Calculated properties

Compound & Symmetry & Case & Functional & Remark & ΔE$_{sub}$ [eV] \\
\hline
tetragonal GaMnGe & P4/nmm & point defect Co$_{\mathrm{Mn}}$, 1 in 8 & DFT (LDA) & doubtful: it includes the strain energy of another functional's geometry & -0.4 \\
hexagonal HgRb$_6$S$_4$ & P6$_3$mc & point defect N$_{\mathrm{S}}$ (8-fold site), 1 in 16 & DFT-PBEsol & - & 4.8 \\
rhombohedral ordered Ga$_{0.75}$Al$_{0.25}$N & R3m & point defect S$_{\mathrm{N}}$ (site 4 of 4), 1 in 16 & DFT-PBEsol & - & 2.6 \\
Sr3AlO4F & I4/mcm & K substituting for Sr (10-fold site), 1 in 12 & PET-OMat-S (machine-learned potential) & - & 3.0 \\
tetragonal Mg$_2$Ca$_6$Sr & P4/mmm & point defect Cd$_{\mathrm{Ca}}$ (site 2 of 3), 1 in 24 & DFT-r2SCAN & - & -0.3 \\
CdZn5S4Te2 & P3m1 & Bi substituting for Te (site 1 of 2), 1 in 8 & DFT-HSE06 & doubtful: it includes the strain energy of another functional's geometry & 2.0 \\
La2NiCuGe4 & C2 & Si substituting for Ge (site 2 of 4), 1 in 16 & DFT-r2SCAN & - & 0.1 \\
monoclinic ordered In$_{0.25}$Al$_{0.75}$P & Pm & point defect B$_{\mathrm{Al}}$ (site 2 of 3), 1 in 12 & vdW-DF2 & doubtful: it includes the strain energy of another functional's geometry & 2.2 \\
pyrite-type lead(IV) oxide & Pa$\bar{3}$ & point defect Ni$_{\mathrm{Pb}}$, 1 in 8 & DFT-r2SCAN & - & 1.9 \\
rhombohedral ScK$_3$Cl$_6$ & R$\bar{3}$ & point defect Pb$_{\mathrm{Sc}}$, 1 in 4 & DFT (LDA) & doubtful: it includes the strain energy of another functional's geometry & 6.3 \\
trigonal PtSn$_2$TiS$_8$ & P$\bar{3}$m1 & point defect Bi$_{\mathrm{Sn}}$, 1 in 6 & rev-vdW-DF2 & - & 1.4 \\
YSc2CBi & P2/m & Sb substituting for Bi, 1 in 6 & DFT (LDA) & doubtful: it includes the strain energy of another functional's geometry & -0.5 \\
1T-niobium disulphide & - & point defect Ge$_{\mathrm{Nb}}$, 1 in 9 & BEEF-vdW & - & 2.6 \\
SrCuInS3 & Cmcm & Br substituting for S (5-fold site), 1 in 18 & r2SCAN+SOC & doubtful: it includes the strain energy of another functional's geometry & 0.3 \\
tetragonal Cu$_3$Pd$_4$Mn & P4/mmm & point defect Ag$_{\mathrm{Cu}}$ (site 2 of 3), 1 in 12 & MACE-MPA-0 (machine-learned potential) & not the ground state & 0.4 \\
trigonal AlCo$_2$Si$_2$ & P$\bar{3}$m1 & point defect Sc$_{\mathrm{Al}}$, 1 in 9 & DFT-r2SCAN & - & 0.6 \\
hexagonal CrTaB$_4$ & P6/mmm & point defect Ti$_{\mathrm{Cr}}$, 1 in 4 & PET-OMat-S (machine-learned potential) & - & -2.2 \\
Au3In4 & I-43d & Cu substituting for Au, 1 in 12 & DFT-PBEsol & - & 0.8 \\
cubic Ga$_7$Hf & Fm$\bar{3}$m & point defect Si$_{\mathrm{Ga}}$ (next to 12 Ga), 1 in 28 & DFT-r2SCAN & - & 0.8 \\
monoclinic SnSi$_5$Ge$_6$ & P2 & point defect P$_{\mathrm{Ge}}$ (next to 3 Si and 1 Sn), 1 in 12 & DFT-HSE06 & doubtful: it includes the strain energy of another functional's geometry & 0.6 \\
1T-VSe2 & P-3m1 & La substituting for V, 1 in 9 & r2SCAN+D3(BJ) & - & -0.9 \\
tetragonal AgRuSc$_4$ & P4/mmm & point defect Pt$_{\mathrm{Ru}}$, 1 in 4 & PET-MAD-S 1.6 (machine-learned potential) & - & -1.3 \\
monoclinic Ge$_6$Si$_3$C & Cm & point defect Bi$_{\mathrm{Ge}}$ (site 3 of 6), 1 in 18 & WC & doubtful: it includes the strain energy of another functional's geometry & 1.7 \\
beta-digallium triselenide & - & point defect Cl$_{\mathrm{Se}}$ (site 2 of 3), 1 in 30 & DFT-HSE06 & doubtful: it includes the strain energy of another functional's geometry & 1.5 \\